Simulation summary

Rb$_{2}$TaOCl$_{5}$ (space group I4mm)
functional: r2SCAN+rVV10
V/N: 26.4 Å^3/atom

CuInHfSeS$_{2}$ (space group Cmcm)
functional: r²SCAN
V/N: 22.1 Å^3/atom